tetragonal Na2Mn4Zn2O7 [P4_2/mnm] | PBE+U | maximum site-projected spin moment: 4.490 Bohr magnetons